First-principles data

Sb3ScSe6 (space group R-3m), R3m order with 0% unlike pairs | HSE06 (remark: doubtful: it includes the strain energy of another functional's geometry) | E_rel (reference: R3m ordering, 17% unlike pairs): 2.748 meV atom⁻¹